Calculated properties

Compound & Symmetry & Functional & E_f [eV per atom] \\
\hline
As2BeGe & R3m & DFT (PBE) & -0.1 \\